Simulation summary

Calculations on gaseous MoH2F2 (name: difluorodihydridomolybdenum) with r2SCAN-D4//ωB97X-D3(BJ) (remark: the singlet is spin-contaminated, so the true gap may differ much; a ground state's spin is unsure) yield a singlet–triplet electronic energy gap (E_S − E_T) of 0.22 eV.
With rev-vdW-DF2, we obtain for Me-amd* + BH* formation from BHN(C(CH₃)(NCH₃))(CH₃)* on a (101̄5)-oriented Ru surface (Me-amd: N,N'-dimethylacetamidinate) (remark: this method missed its lab check; a bond is so stretched that an adsorbate may be little more than its pieces; the barrier may be far too high, as the path may not begin at the reactant's lowest pose) an E_TS − E_IS, with the adsorbed reactant as initial state of 0.63 eV.